crystal	system	functional	remark	¹⁷O C_Q [MHz]	quadrupole asymmetry parameter η
InGaZnO4 with an amorphous structure	O atom (bonded to 3 In and 1 Zn; 2.94 Å from the defect) at an O vacancy (charge 0; the missing O was bonded to 1 In, 1 Ga and 2 Zn; nearest metals In at 1.7 Å, Ga at 1.7 Å, Zn at 2.4 Å, Zn at 2.8 Å and In at 3.6 Å)	r2SCAN	such values missed their lab check; a learned potential made the glass	1.31	0.89